1. reaction Mo((CH3)3CN)2(N(CH3)2)* → Mo((CH3)3CN)2* + N(CH3)2* on Si-terminated Mo3Si(110): rev-vdW-DF2 (remark: this method missed its lab check) activation barrier relative to the adsorbed reactant 0.49 eV